Simulation summary

At the ωB97M-V/SMD//B3LYP-D4 level, the aqueous cleavage of the Hf-O bond of HfF3-OSi(OH)3 (a cluster model of a silicate of Hf) by HF with H3O⁺ (3 further explicit waters, etchant at 1 mol/L, its parts already together, a path on which the metal first binds the new group) (remark: this method missed its lab check; includes the metal's uptake of water; the metal may hold too few waters; forms with a further bridge, which can be much lower, were left out) shows a free energy of the pre-reaction complex with respect to the isolated reactants at 25 °C of -66.5 kJ mol⁻¹, a first transition-state free energy with respect to infinitely separated reactants (hafnium–fluorine bond formation and hydrogen transfer, 25 °C) of -40.3 kJ mol⁻¹, an intermediate free energy referenced to the free reactants (bond not yet broken, entering group other than water bonded to the metal, 25 °C) of -78.4 kJ mol⁻¹, a ΔG(isolated reactants → transition state 2) for cleavage of the Hf–O bond at 25 °C of -67.6 kJ mol⁻¹ and a ΔG(separated reactants → product complex) at 25 °C of -86.9 kJ mol⁻¹.